Computed values

an O vacancy with added 2 H near the interface of amorphous Al2O3 on bixbyite In2O3(001), 4.7 Å into the bixbyite In2O3 from interface 1 | TASK (remark: one site in one model; the passivant doesn't stay bonded at the defect; the same calculation in HSE06 missed its lab check) | ε(+4/+2) above EV of bixbyite In2O3: 1.17 eV